Crystal  Case  Method  Remark  Change from the bulk in the spacing between cation layers 1 and 2 (counted from the face with the higher vacuum level) [%]  Change from the bulk in the spacing between cation layers 2 and 3 (counted from the face with the higher vacuum level) [%]  Change from the bulk in the spacing between cation layers 3 and 4 (counted from the face with the higher vacuum level) [%]  Change from the bulk in the spacing between cation layers 4 and 5 (counted from the face with the higher vacuum level) [%]
freestanding (111)-oriented nonpolar Pbcn Hf₀.₅Zr₀.₅O₂ thin film with a thickness of 5 cation layers  indices based on a 4.9 × 5.7 × 5.2 Å unit cell, layered Hf/Zr ordering, 1 adsorbed HF per face, 48 Å² surface cell  r2SCAN+rVV10  not checked against measurements; it may have no barrier to the lower form; sensitive to the arrangement of H; only metastable  0.0  0.3  0.2  0.0